Computed values

When the reaction [C4H7O]* + Ru(chd)(CO)3 → [C4H7O]Ru(chd)(CO)2* + CO (Ru(chd)(CO)3 = tricarbonyl(1,3-cyclohexadiene)ruthenium) at a full inhibitor layer of butanal (bound by butanal → C4H7O* + ½ H2; 5.6 per nm²) on bare TiN(100) surface (1.78 nm² slab cell, gas phase at 10 Pa) is calculated with transition-state theory on optB88-vdW//r²SCAN+rVV10 (remark: not checked against measurements; from a constrained structure, not a true saddle; its electronic state is in doubt; the final products' energy is unknown; with estimated vibrations), the base-10 logarithm of the per-site net rate in s⁻¹ at 150 °C, assuming no competing reactions is -51.2, the base-10 logarithm of the per-site net rate in s⁻¹ at 250 °C, assuming no competing reactions is -41.9 and the base-10 logarithm of the per-site net rate in s⁻¹ at 350 °C, assuming no competing reactions is -35.6. We ran transition-state theory on optB88-vdW//r²SCAN+rVV10 on the reaction [S]* + AlMe3 → Me* + [S]AlMe2* (AlMe3 = trimethylaluminium) at a full inhibitor layer of butanethiol (bound by BuSH → C4H9* + S* + ½ H2; 2.7 per nm²) on bare W(110) (1.48 nm² cell, gas at 10 Pa) (remark: not checked against measurements; the product can fall back, so it assumes a further step that takes 1 s; with estimated vibrations) and found that its base-10 logarithm of the per-site net rate in s⁻¹ at 150 °C, assuming no competing reactions is -15.1, its base-10 logarithm of the per-site net rate in s⁻¹ at 250 °C, assuming no competing reactions is -15.1 and its base-10 logarithm of the per-site net rate in s⁻¹ at 350 °C, assuming no competing reactions is -15.1. When the reaction Hf(NMe2)4 → Hf(NMe2)3* + NMe2* (Hf(NMe2)4 = tetrakis(dimethylamido)hafnium) at a full inhibitor layer of methanesulfonic acid (bound by MeSO3H → CH3SO3* + ½ H2; 5.4 per nm²) on Cu(111) (clean surface) (1.48 nm² slab cell, gas phase at 10 Pa) is calculated with transition-state theory on rev-vdW-DF2//r²SCAN+rVV10 (remark: not checked against measurements; a by-product's leaving isn't counted; a lower path may exist; other bonds change too; the inhibitors move aside, over an unknown barrier; the product can fall back, so it assumes a further step that takes 1 s; the reference layer relaxed to a lower form; with estimated vibrations), the base-10 logarithm of the per-site net rate in s⁻¹ at 150 °C, assuming no competing reactions is -24.7, the base-10 logarithm of the per-site net rate in s⁻¹ at 250 °C, assuming no competing reactions is -23.4 and the base-10 logarithm of the per-site net rate in s⁻¹ at 350 °C, assuming no competing reactions is -22.6. We ran transition-state theory on optB88-vdW//r²SCAN+rVV10 on the reaction [CH3S]* + Hf(NMe2)4 → NMe2* + [CH3S]Hf(NMe2)3 (Hf(NMe2)4 = tetrakis(dimethylamido)hafnium) at a full inhibitor layer of methanethiol (bound by MeSH + OH* → CH3S* + H2O; 3.3 per nm²) on a-HfO2 (6.7 OH/nm²) (1.19 nm² slab cell, gas phase at 10 Pa) (remark: not checked against measurements; from a constrained structure, not a true saddle; one patch of a glass that a learned potential made; the products lie above the transition state; the separated products may be too high; with estimated vibrations) and found that its base-10 logarithm of the per-site net rate in s⁻¹ at 150 °C, assuming no competing reactions is -3.5, its base-10 logarithm of the per-site net rate in s⁻¹ at 250 °C, assuming no competing reactions is -4.3 and its base-10 logarithm of the per-site net rate in s⁻¹ at 350 °C, assuming no competing reactions is -4.8. We ran transition-state theory on HSE06-D3(BJ)//r²SCAN+rVV10 on the reaction O-[C4H12NSi]* + CoCp2 → O-Co(C5H5)* + [C4H12NSi]C5H5 (CoCp2 = bis(cyclopentadienyl)cobalt) at a full inhibitor layer of bis(dimethylamino)dimethylsilane (bound by SiMe2(NMe2)2 + H* → SiC4H12N* + C2H7N; 2.1 per nm²), less one molecule per cell, on a-SiO2 (4.1 OH/nm²) (1.45 nm² slab cell, gas phase at 10 Pa) (remark: not checked against measurements; from a constrained structure, not a true saddle; one patch of a glass that a learned potential made; the final products' energy is unknown; the reference layer relaxed to a lower form; the slab has a lower form; with estimated vibrations) and found that its base-10 logarithm of the per-site net rate in s⁻¹ at 150 °C, assuming no competing reactions is -35.1, its base-10 logarithm of the per-site net rate in s⁻¹ at 250 °C, assuming no competing reactions is -28.6 and its base-10 logarithm of the per-site net rate in s⁻¹ at 350 °C, assuming no competing reactions is -24.1. When the reaction N-H* + Ru(tmm)(CO)3 → N-Ru(CO)3(tmm·H)* (Ru(tmm)(CO)3 = tricarbonyl(trimethylenemethane)ruthenium) at a full inhibitor layer of hexafluoroacetylacetone (enol) (bound by Hhfac + NH2* → C5HO2F6* + NH3; 1.7 per nm²), less one molecule per cell, on a-Si3N4 slab terminated by NH2 (4.3 nm⁻²) and NH (4.3 nm⁻²) (1.16 nm² slab cell, gas phase at 10 Pa) is calculated with transition-state theory on HSE06-D3(BJ)//r²SCAN+rVV10 (remark: not checked against measurements; its edge-sharing tetrahedra may be unusually reactive; one patch of a glass that a learned potential made; the product can fall back, so it assumes a further step that takes 1 s; the slab has a lower form; with estimated vibrations), the base-10 logarithm of the per-site net rate in s⁻¹ at 150 °C, assuming no competing reactions is -8.3, the base-10 logarithm of the per-site net rate in s⁻¹ at 250 °C, assuming no competing reactions is -9.3 and the base-10 logarithm of the per-site net rate in s⁻¹ at 350 °C, assuming no competing reactions is -10.0. We ran transition-state theory on rev-vdW-DF2//r²SCAN+rVV10 on the reaction O-H* + RuO4 → O-RuO3(OH)* on 4H-SiC(0001) slab with every top-layer silicon atom terminated by one OH group (0.98 nm² slab cell, gas phase at 10 Pa) (remark: this method missed its lab check on sticking probabilities; a higher saddle may lie on the way; an electron probably moves on adsorption; on the hexagonally stacked one of this polytype's two terraces; the path was followed in a higher electronic state; the product can fall back, so it assumes a further step that takes 1 s) and found that its base-10 logarithm of the per-site net rate in s⁻¹ at 150 °C, assuming no competing reactions is -23.5, its base-10 logarithm of the per-site net rate in s⁻¹ at 250 °C, assuming no competing reactions is -21.5, its base-10 logarithm of the per-site net rate in s⁻¹ at 350 °C, assuming no competing reactions is -20.0 and its base-10 logarithm of the per-site net rate in s⁻¹ at 450 °C, assuming no competing reactions is -19.0. When the reaction Ru(tmm)(CO)3 → Ru(tmm)(CO)2* + CO (Ru(tmm)(CO)3 = tricarbonyl(trimethylenemethane)ruthenium) at a full inhibitor layer of acetic acid (bound by AcOH + OH* → C2H3O2* + H2O; 4.1 per nm²), less one molecule per cell, on a-TiO2 (4.1 OH/nm²) (1.46 nm² slab cell, gas phase at 10 Pa) is calculated with transition-state theory on r²SCAN+rVV10 (remark: not checked against measurements; from a constrained structure, not a true saddle; one patch of a glass that a learned potential made; with estimated vibrations), the base-10 logarithm of the per-site net rate in s⁻¹ at 150 °C, assuming no competing reactions is -12.7, the base-10 logarithm of the per-site net rate in s⁻¹ at 250 °C, assuming no competing reactions is -10.5 and the base-10 logarithm of the per-site net rate in s⁻¹ at 350 °C, assuming no competing reactions is -8.9. When the reaction [C5H7O2]* + Hf(NMe2)4 → NMe2* + [C5H7O2]Hf(NMe2)3* (Hf(NMe2)4 = tetrakis(dimethylamido)hafnium) at a full inhibitor layer of acetylacetone (enol) (bound by Hacac + OH* → C5H7O2* + H2O; 3.1 per nm²), less one molecule per cell, on a-Ta2O5 (4.7 OH/nm²) (1.27 nm² slab cell, gas phase at 10 Pa) is calculated with transition-state theory on optB88-vdW//r²SCAN+rVV10 (remark: not checked against measurements; from a constrained structure, not a true saddle; one patch of a glass that a learned potential made; other bonds change too; the product can fall back, so it assumes a further step that takes 1 s; the slab has a lower form; with estimated vibrations), the base-10 logarithm of the per-site net rate in s⁻¹ at 150 °C, assuming no competing reactions is 3.2, the base-10 logarithm of the per-site net rate in s⁻¹ at 250 °C, assuming no competing reactions is -0.4 and the base-10 logarithm of the per-site net rate in s⁻¹ at 350 °C, assuming no competing reactions is -3.5. We ran transition-state theory on rev-vdW-DF2//r²SCAN+rVV10 on the reaction O-H* + MoOCl4 → O-MoOCl3* + HCl on native-oxide model for ruthenium consisting of a disordered RuO2 layer on Ru(0001) with 3.8 OH per square nanometre (1.57 nm² slab cell, gas phase at 10 Pa) (remark: this method missed its lab check on sticking probabilities; includes a rearrangement of the surface; its electronic state is in doubt; one patch of a glass that a learned potential made; other bonds change too; with estimated vibrations) and found that its base-10 logarithm of the per-site net rate in s⁻¹ at 150 °C, assuming no competing reactions is 3.9, its base-10 logarithm of the per-site net rate in s⁻¹ at 250 °C, assuming no competing reactions is 4.2, its base-10 logarithm of the per-site net rate in s⁻¹ at 350 °C, assuming no competing reactions is 4.1 and its base-10 logarithm of the per-site net rate in s⁻¹ at 450 °C, assuming no competing reactions is 4.1. We ran transition-state theory on r²SCAN+rVV10 on the reaction MoCl5 → MoCl4* + Cl* at a full inhibitor layer of isopropanol (bound by iPrOH → C3H7O* + ½ H2; 3.9 per nm²) on Mo(110) (clean surface) (1.54 nm² slab cell, gas phase at 10 Pa) (remark: not checked against measurements; other bonds change too; the inhibitors move aside, over an unknown barrier; the product can fall back, so it assumes a further step that takes 1 s; with estimated vibrations) and found that its base-10 logarithm of the per-site net rate in s⁻¹ at 250 °C, assuming no competing reactions is 2.3, its base-10 logarithm of the per-site net rate in s⁻¹ at 400 °C, assuming no competing reactions is 1.8 and its base-10 logarithm of the per-site net rate in s⁻¹ at 550 °C, assuming no competing reactions is 1.4. We ran transition-state theory on rev-vdW-DF2//r²SCAN+rVV10 on the reaction Ru(cymene)(chd) → C16H21Ru* + H* (by C-H scission; Ru(cymene)(chd) = (1,3-cyclohexadiene)(p-cymene)ruthenium) at a full inhibitor layer of (dimethylamino)trimethylsilane (bound by SiMe3(NMe2) → SiC5H14N* + ½ H2; 1.9 per nm²) on bare Ru(0001) (1.57 nm² cell, gas at 10 Pa) (remark: not checked against measurements; assumes that the H is carried off; the inhibitors move aside, over an unknown barrier; with estimated vibrations) and found that its base-10 logarithm of the per-site net rate in s⁻¹ at 150 °C, assuming no competing reactions is -14.1, its base-10 logarithm of the per-site net rate in s⁻¹ at 250 °C, assuming no competing reactions is -11.9 and its base-10 logarithm of the per-site net rate in s⁻¹ at 350 °C, assuming no competing reactions is -10.4. When the reaction [C4H10O3P]H* + MoCl5 → [C4H10O3P]MoCl4* + HCl at a full inhibitor layer of butylphosphonic acid (bound by BuPO3H2 + OH* → PC4H10O3* + H2O; 4.5 per nm²), less one molecule per cell, on hydroxylated m-ZrO2(-111) surface (4.5 bridging OH/nm²) (1.33 nm² slab cell, gas phase at 10 Pa) is calculated with transition-state theory on r²SCAN+rVV10 (remark: not checked against measurements; a chelated product may be lower; an unconfirmed saddle; the reference layer relaxed to a lower form; the separated products may be too high; with estimated vibrations), the base-10 logarithm of the per-site net rate in s⁻¹ at 250 °C, assuming no competing reactions is -3.0, the base-10 logarithm of the per-site net rate in s⁻¹ at 400 °C, assuming no competing reactions is -2.5 and the base-10 logarithm of the per-site net rate in s⁻¹ at 550 °C, assuming no competing reactions is -2.1. When the reaction [C2H3O2]* + MoO2Cl2 → Cl* + [C2H3O2]MoO2Cl at a full inhibitor layer of acetic acid (bound by AcOH + OH* → C2H3O2* + H2O; 3.4 per nm²) on native oxide of tungsten, modeled as amorphous WO3 with 4.1 OH per nm² (1.46 nm² slab cell, gas phase at 10 Pa) is calculated with transition-state theory on HSE06-D3(BJ)//r²SCAN+rVV10 (remark: not checked against measurements; one patch of a glass that a learned potential made; with estimated vibrations), the base-10 logarithm of the per-site net rate in s⁻¹ at 250 °C, assuming no competing reactions is -13.3, the base-10 logarithm of the per-site net rate in s⁻¹ at 400 °C, assuming no competing reactions is -10.5 and the base-10 logarithm of the per-site net rate in s⁻¹ at 550 °C, assuming no competing reactions is -8.7. When the reaction [C8H17S]* + MoCl5 → Cl* + [C8H17S]MoCl4 at a full inhibitor layer of 1-octanethiol (bound by OctSH + OH* → C8H17S* + H2O; 4.5 per nm²) on amorphous Al2O3 with 7.2 OH per nm² (1.11 nm² cell, gas at 10 Pa) is calculated with transition-state theory on HSE06-D3(BJ)//r²SCAN+rVV10 (remark: not checked against measurements; from a constrained structure, not a true saddle; its electronic state is in doubt; one patch of a glass that a learned potential made; the separated products may be too high; the slab has a lower form; the top may be a constrained point on the way into the layer; with estimated vibrations), the base-10 logarithm of the per-site net rate in s⁻¹ at 250 °C, assuming no competing reactions is -1.8, the base-10 logarithm of the per-site net rate in s⁻¹ at 400 °C, assuming no competing reactions is -1.5 and the base-10 logarithm of the per-site net rate in s⁻¹ at 550 °C, assuming no competing reactions is -1.3. When the reaction Ru(tmm)(CO)3 → RuC7H6O3* (in which the surface's Si-N bond parts; Ru(tmm)(CO)3 = tricarbonyl(trimethylenemethane)ruthenium) on NH2/OH/NH-terminated amorphous Si2N2O (1.7, 3.4 and 3.4 groups/nm², respectively) (1.18 nm² slab cell, gas phase at 10 Pa) is calculated with transition-state theory on HSE06-D3(BJ)//r²SCAN+rVV10 (remark: r2SCAN+rVV10 missed its lab check on sticking probabilities; its edge-sharing tetrahedra may be unusually reactive; one patch of a glass that a learned potential made; the slab has a lower form; with estimated vibrations), the base-10 logarithm of the per-site net rate in s⁻¹ at 150 °C, assuming no competing reactions is -18.5, the base-10 logarithm of the per-site net rate in s⁻¹ at 250 °C, assuming no competing reactions is -15.1, the base-10 logarithm of the per-site net rate in s⁻¹ at 350 °C, assuming no competing reactions is -12.8 and the base-10 logarithm of the per-site net rate in s⁻¹ at 450 °C, assuming no competing reactions is -11.1. We ran transition-state theory on optB88-vdW//r²SCAN+rVV10 on the reaction [C4H9S]* + HfCl4 → Cl* + [C4H9S]HfCl3 at a full inhibitor layer of butanethiol (bound by BuSH + OH* → C4H9S* + H2O; 5.6 per nm²) on OH-covered Cu2O(100) (5.6 bridging OH per nm²), a model for native Cu oxide (1.43 nm² slab cell, gas phase at 10 Pa) (remark: not checked against measurements; from a constrained structure, not a true saddle; the final products' energy is unknown; with estimated vibrations) and found that its base-10 logarithm of the per-site net rate in s⁻¹ at 150 °C, assuming no competing reactions is -44.2, its base-10 logarithm of the per-site net rate in s⁻¹ at 250 °C, assuming no competing reactions is -35.8 and its base-10 logarithm of the per-site net rate in s⁻¹ at 350 °C, assuming no competing reactions is -30.1. When the reaction SiH3Cl → SiH3* + Cl* on adsorbate-free Si0.5Ge0.5(100) with p(2×2) dimer buckling (1.22 nm² slab cell, gas phase at 10 Pa) is calculated with transition-state theory on HSE06-D3(BJ)//r²SCAN+rVV10 (remark: r2SCAN+rVV10 missed its lab check on sticking probabilities; a by-product's leaving isn't counted; a lower path may exist; no saddle was found; one random arrangement of the alloy; the product can fall back, so it assumes a further step that takes 1 s), the base-10 logarithm of the per-site net rate in s⁻¹ at 150 °C, assuming no competing reactions is 4.5, the base-10 logarithm of the per-site net rate in s⁻¹ at 250 °C, assuming no competing reactions is 4.4, the base-10 logarithm of the per-site net rate in s⁻¹ at 350 °C, assuming no competing reactions is 2.7 and the base-10 logarithm of the per-site net rate in s⁻¹ at 450 °C, assuming no competing reactions is 0.9.